Computed values

r2SCAN predicts that Pa₂N₃F [C2/m] has an average QTAIM charge of Pa of 2.70 e, an average QTAIM charge of N of -1.53 e and an average QTAIM charge of F of -0.80 e.
r²SCAN+U+rVV10 shifted to the HSE06 gap predicts that MnGeO₂Br [P2₁/m] has a n(589 nm) at 36° from c of 2.72, a n (E ∥ b, λ = 589 nm) of 1.21 and a n(589 nm) at 51° from the a axis of 2.15.
r2SCAN predicts that Mg2NiCuGe2 [Ibam] has a Ni 3d orbital occupancy per atom of 8.9, an occupied Ni 3d band center relative to the Fermi level of -2.06 eV, a Cu 3d orbital occupancy per atom of 9.7, an occupied Cu 3d band center relative to the Fermi level of -3.59 eV, a Ge 4s orbital occupancy per atom of 1.6 and an occupied Ge 4s band center relative to the Fermi level of -8.97 eV.
r2SCAN predicts that LiBaAgSiS4 [I-4] has a principal EFG component V_zz at the Li site of 0.156 ×10²¹ V/m², an EFG asymmetry (Li) of 0.00, a Li quadrupolar coupling constant C_Q (absolute value) of 0.151 MHz, a maximum lithium nuclear quadrupole resonance (NQR) frequency of 0.076 MHz, a principal EFG component V_zz at the Ag site of 11.7 ×10²¹ V/m² and an EFG asymmetry (Ag) of 0.00.
r2SCAN predicts that Sc6C3S2 [C2/m] has a 11 component of the elastic stiffness tensor in Voigt notation of 230 GPa, a 12 component of the elastic stiffness tensor in Voigt notation of 60.9 GPa, a 13 component of the elastic stiffness tensor in Voigt notation of 52.5 GPa, a 22 component of the elastic stiffness tensor in Voigt notation of 235 GPa, a 23 component of the elastic stiffness tensor in Voigt notation of 53.6 GPa and a 33 component of the elastic stiffness tensor in Voigt notation of 194 GPa.
r2SCAN gives Nb₂Ta₂TiB₆ [Cmmm] a Re(ε) at 633 nm of 0.56 and an Im(ε) at 633 nm of 20.
r2SCAN predicts that Pt₉V₂Mg [P4/mmm] has an average Bader volume per Mg atom of 5.0 Å^3, an average Bader volume per V atom of 9.1 Å^3 and an average Bader volume per Pt atom of 17.3 Å^3.
r2SCAN predicts that Y5Ir2Pb [I4/mcm] (remark: metallic, and in good metals electrons carry most of the heat) has a bulk-to-shear modulus ratio of 2.88, a speed of longitudinal sound waves of 3.37 km s⁻¹, a v_t of 1.64 km s⁻¹, a Debye velocity of 1.84 km s⁻¹, a Debye temperature θ_D of 186 K and a minimum lattice thermal conductivity κ_min of 0.42 W m⁻¹ K⁻¹.